First-principles data

## HfO2 (hafnia) [Pca2_1], scandium-silicon pair (ScHf–SiHf), charge 0, spin 1/2, about C1 symmetry, nucleus: O with 1 Si at 1.86 Å and 2 Hf at 2.09 to 2.21 Å, 2.28 Å from the atom with the most spin
r2SCAN on HSE06 geometries results
remark: a lower, rearranged state exists; the electron may be partly the host's own; in a test radical the isotropic part was over 25% off the all-electron value
isotropic ¹⁷O hyperfine coupling a: -46.8 MHz
axial ¹⁷O hyperfine coupling b (A∥ = a + 2b): -33.9 MHz

## monoclinic zirconium dioxide, iridium-on-zirconium substitution (IrZr), charge +3, spin 2, about C1 symmetry, nucleus: O with 1 Ir at 1.92 Å and 2 Zr at 2.15 to 2.16 Å, 1.92 Å from the atom with the most spin
PBEsol on HSE06 geometries results
remark: not a gapped ground state in this method
isotropic ¹⁷O hyperfine coupling a: -1.69 MHz
axial ¹⁷O hyperfine coupling b (A∥ = a + 2b): -4.43 MHz
quadrupole coupling eQVzz/h of ¹⁷O: -4.33 MHz
net spin on the atom (in its Voronoi cell): 0.158 electrons

## alpha-quartz SiO2 [P3221], Zr on Si's site next to Zr on Si's site, charge -1, spin 1/2, about C1 symmetry, nucleus: O with 2 Zr at 1.93 to 1.98 Å, 1.98 Å from the atom with the most spin
r2SCAN on HSE06 geometries results
remark: a lower, rearranged state exists; in a test radical the isotropic part was over 25% off the all-electron value
isotropic ¹⁷O hyperfine coupling a: -5.42 MHz
axial ¹⁷O hyperfine coupling b (A∥ = a + 2b): -9.83 MHz

## corundum (aluminum oxide), calcium-hafnium pair (CaAl–HfAl), charge +2, spin 1, about C1 symmetry, nucleus: O with 4 Al at 1.87 to 2.20 Å and 1 O at 2.14 Å, with the most spin
DD-PBE0 on HSE06 geometries results
isotropic ¹⁷O hyperfine coupling a: -31.3 MHz
axial ¹⁷O hyperfine coupling b (A∥ = a + 2b): -44.8 MHz
quadrupole coupling eQVzz/h of ¹⁷O: -9.49 MHz
net spin on the atom (in its Voronoi cell): 0.545 electrons

## ordered Hf0.5Zr0.5O2 [Pc], lanthanum-tungsten pair (LaZr–WHf), polar orthorhombic phase, Hf and Zr in alternate (001) planes, charge -3, spin 1, about C1 symmetry, nucleus: O with 1 Hf at 2.02 Å, 1 W at 2.10 Å and 1 La at 2.40 Å, 2.1 Å from the atom with the most spin
DD-PBE0 on HSE06 geometries results
isotropic ¹⁷O hyperfine coupling a: -0.67 MHz
axial ¹⁷O hyperfine coupling b (A∥ = a + 2b): 2.37 MHz
net spin on the atom (in its Voronoi cell): 0.086 electrons

## rutile germania, zinc-on-germanium substitution (ZnGe), charge -1, spin 1/2, about D2h symmetry, nucleus: O with 3 Ge at 1.87 to 1.91 Å, 4.43 Å from the atom with the most spin, mean of 8 alike
r2SCAN on HSE06 geometries results
remark: in a test radical the isotropic part was over 25% off the all-electron value
isotropic ¹⁷O hyperfine coupling a: -2.45 MHz
axial ¹⁷O hyperfine coupling b (A∥ = a + 2b): -3.07 MHz

## beta-gallium(III) oxide, manganese-on-gallium substitution (MnGa), charge -1, spin 5/2, on the Ga site with 6 O at a mean 2.00 Å, about Cs symmetry, nucleus: O with 3 Ga at 1.84 to 2.03 Å and 1 Mn at 2.25 Å, 2.25 Å from the atom with the most spin, mean of 3 alike
DD-PBE0 on HSE06 geometries results
isotropic ¹⁷O hyperfine coupling a: -7.83 MHz
axial ¹⁷O hyperfine coupling b (A∥ = a + 2b): -1.29 MHz
quadrupole coupling eQVzz/h of ¹⁷O: 3.74 MHz
net spin on the atom (in its Voronoi cell): 0.044 electrons

## HfSiO4 (hafnium orthosilicate) [I4_1/amd], iron-on-hafnium substitution (FeHf), charge 0, spin 3, about C1 symmetry, nucleus: O with 1 Si at 1.63 Å, 1 Fe at 1.99 Å and 1 Hf at 2.23 Å, 1.99 Å from the atom with the most spin, mean of 2 alike
DD-PBE0 on HSE06 geometries results
remark: the ground state is unsure
isotropic ¹⁷O hyperfine coupling a: -12.4 MHz
axial ¹⁷O hyperfine coupling b (A∥ = a + 2b): -1.83 MHz
net spin on the atom (in its Voronoi cell): 0.088 electrons

## rutile titania, vacancy on the oxygen sublattice (VO), charge 0, spin 1, about C1 symmetry, nucleus: O with 3 Ti at 1.75 to 2.03 Å, 7.2 Å from the atom with the most spin
DD-PBE0 on HSE06 geometries results
isotropic ¹⁷O hyperfine coupling a: 2.62 MHz
axial ¹⁷O hyperfine coupling b (A∥ = a + 2b): -1.05 MHz
quadrupole coupling eQVzz/h of ¹⁷O: 1.32 MHz
net spin on the atom (in its Voronoi cell): 0.012 electrons